DFT results

PBEsol gives the Ni-Ag-Cu compound NiAgCu2 [P21/m, no. 11] a ΔH_f of 0.15 eV/atom.
PBEsol gives the (100) facet of MgAlB4 (magnesium aluminum boride) [Immm, no. 71] (slab thickness = 7.6 Å) a density of states within about 0.2 eV of the Fermi energy of 0.285 states/eV per atom.
In the lab, Sb2Se3 (Pnma) shows an electron affinity of 4.15 eV. PBE+rVV10L gives a two-dimensional structure of Sb2Se3 [Pnma, no. 62] (2-layer slab) a conduction band minimum below the vacuum level of 4.28 eV.
revTPSS predicts that Si_{Ge}^0 in SiGe [Pmma, no. 51] (biaxially strained by -1.2% in the (100) plane ({110} in cubic notation), cell of 32 atoms, silicon-rich conditions) (remark: doubtful: it includes the strain energy of another functional's geometry) has a defect formation energy of 0.01 eV.